crystal & case & method & remark & energy change on adsorption of the intact molecule (negative if bound) [eV] \\
\hline
methylated amorphous SiO2 (a model of SiOCH), with 2.8 Si-CH3 and 1.4 OH per nm² & butanoic acid adsorbed, 1.45 nm² cell & HSE06-D3(BJ)//r²SCAN+rVV10 & not checked against measurements; one patch of a glass that a learned potential made; the slab may have a lower form & -1.00 \\
bare tungsten(110) & bis(cyclopentadienyl)dimethylhafnium adsorbed on a full inhibitor layer of butanethiol (bound by BuSH → C4H9* + S* + ½ H2; 2.7 per nm²), less one molecule per cell,, slab cell with a surface area of 1.48 nm² & optB88-vdW//r²SCAN+rVV10 & not checked against measurements & -1.35 \\
bare ruthenium(0001) & bis(cyclopentadienyl)ruthenium adsorbed on a full inhibitor layer of acetylacetone (enol) (bound by Hacac → C5H7O2* + ½ H2; 2.5 per nm²), less one molecule per cell,, slab cell with a surface area of 1.57 nm² & optB88-vdW//r²SCAN+rVV10 & not checked against measurements & -0.87 \\
bare molybdenum(110) & MoO2Cl2 adsorbed on a full inhibitor layer of 2,2,6,6-tetramethyl-3,5-heptanedione (enol) (bound by Hthd → C11H19O2* + ½ H2; 1.3 per nm²), less one molecule per cell,, slab cell with a surface area of 1.54 nm² & rev-vdW-DF2//r²SCAN+rVV10 & not checked against measurements & -4.45 \\
amorphous Al$_2$O$_3$ with 7.2×10¹⁴ OH/cm² & MoCl5 adsorbed on a full inhibitor layer of methanesulfonic acid (bound by MeSO3H + OH* → CH3SO3* + H2O; 3.6 per nm²), less one molecule per cell,, slab cell with a surface area of 1.11 nm² & optB88-vdW//r²SCAN+rVV10 & not checked against measurements; includes a rearrangement of the surface; one patch of a glass that a learned potential made; the adsorbed precursor has a lower state, perhaps behind a barrier; the slab has a lower form & -1.20 \\
bare TiN(100) surface & bis(ethylbenzene)molybdenum adsorbed, slab cell with a surface area of 1.16 nm² & RPBE//r²SCAN+rVV10 & not checked against measurements; a structure isn't fully relaxed & 0.67 \\
amorphous Si3N4 with 4.3 NH2 and 4.3 NH per nm² & MoCl5 adsorbed on a full inhibitor layer of acetylacetone (enol) (bound by Hacac + NH2* → C5H7O2* + NH3; 3.4 per nm²), 1.16 nm² cell & r²SCAN+rVV10 & not checked against measurements; one patch of a glass that a learned potential made; the slab has a lower form & -1.50 \\